| Crystal | Symmetry | System | Functional | Remark | Result |
|---|---|---|---|---|---|
| rhombohedral C1 N2 Nb3 | R32, rhombohedral | Ta incorporated on the Nb sublattice (TaNb) (site 1 of 2), 1 in 24 | r2SCAN+SOC | - | DOS near EF (about ±0.4 eV) 0.350 states/eV per atom |
| D024 TiPt3 | P63/mmc | (0001) surface, 11.2 Å film | DFT-PBEsol | - | surface energy 2.11 J m-2 |
| Cd4SSe2Te | Amm2 | neutral Te interstitial, 32-atom cell, from the pure elements | r2SCAN+D4+SOC | doubtful: it includes the strain energy of another functional's geometry | energy of formation 1.58 eV |
| BaCo2Si2 | - | (101) film, about 11 Å thick (on the ordered crystal's own axes), with Ge for the outermost Si | DFT-PBEsol | - | average nearest-neighbor distance ⟨dNN⟩ 2.427 Å; thickness between the outermost atoms 10.21 Å; nearest-neighbor distance between a substituted site and the rest of the film 2.210 Å |
| Pd8AuIn2 | C2/m | - | r2SCAN-L | doubtful: it includes the strain energy of another functional's geometry | heat of formation -0.33 eV/atom |
| Mg2Cd3Se2Te3 | Imm2 | (010) surface, 8.9 Å film | DFT-r2SCAN | - | surface energy 0.34 J m-2 |
| Ti2CrIr | P4/mmm | Pt substituting for Ir, 1 in 8 | r2SCAN+rVV10 | doubtful: the cells may be in different spin or electronic states, so their differences needn't come from the stated change | DOS near EF (about ±0.4 eV) 0.599 states/eV per atom; net magnetic moment of the simulation cell (spin only) 6.38 Bohr magnetons |
| tetragonal Ga1 In3 N4 | P-4m2, tetragonal | neutral vacancy on the In sublattice (VIn) (site 1 of 2), 32-atom cell | GAM | - | net magnetic moment of the simulation cell (spin only) 3.001 Bohr magnetons; largest local magnetic moment (spin contribution) 0.605 Bohr magnetons |